Computed values

monoclinic Na$_2$YSbSe$_4$ [P2/m] was studied in MS2 (remark: doubtful: it includes the strain energy of another functional's geometry), where its formation energy equals -1.25 eV/atom.
tetragonal NiAl$_4$Ge [P4/mmm] was studied in RPA@r²SCAN, where its formation energy equals -0.25 eV/atom.
Within r²SCAN+D3(BJ)-ATM, Rh4As4Te3S [Cm] is found to have a formation energy of -0.57 eV/atom.
Within vdW-DF-C09, monoclinic KTlAu$_4$Nb$_2$S$_8$ [Pm] (remark: doubtful: it includes the strain energy of another functional's geometry) is found to have a formation energy of -0.64 eV/atom.
RbCdSbBr2Cl4 [C2] was studied in optB88-vdW (remark: doubtful: it includes the strain energy of another functional's geometry), where its formation energy equals -1.35 eV/atom.
hexagonal Hf$_4$ZnSnN$_2$ [P-6m2] was studied in HSE06 (remark: doubtful: it includes the strain energy of another functional's geometry), where its formation energy equals -1.02 eV/atom.
monoclinic Ta$_2$PdAuAl$_2$ [C2/m] was studied in AM05, where its formation energy equals -0.38 eV/atom.
Within PET-OMAD-S (machine-learned potential), orthorhombic Ga$_5$Al$_3$As$_8$ [Amm2] is found to have a formation energy of -0.35 eV/atom.
Within LDA, tetragonal Mg$_2$ZnNi [P4/mmm] is found to have a formation energy of -0.11 eV/atom.
Within r²SCAN+D3(BJ), orthorhombic YOI [Pmmn] is found to have a formation energy of -3.08 eV/atom.
Within HSE06, tetragonal SrCu$_2$GeP [I4mm] (remark: doubtful: it includes the strain energy of another functional's geometry) is found to have a formation energy of -0.52 eV/atom.
rhombohedral LiScPb$_2$O$_6$ [R3] was studied in r²SCAN+rVV10, where its formation energy equals -1.91 eV/atom.
orthorhombic ScNiRh$_2$B$_2$ [Cccm] was studied in PET-OMat-S (machine-learned potential), where its formation energy equals -0.59 eV/atom.
cubic SrLa$_2$O$_4$ [Fd-3m] was studied in HSE06 (remark: doubtful: it includes the strain energy of another functional's geometry), where its formation energy equals -3.25 eV/atom.
Within MACE-MPA-0 (machine-learned potential), cubic MgSc$_3$O [Pm-3m] is found to have a formation energy of -1.29 eV/atom.
Hf2TiSeS5 [P1] was studied in PET-MAD-S 1.6 (machine-learned potential) (remark: doubtful: it includes the strain energy of another functional's geometry), where its formation energy equals -1.68 eV/atom.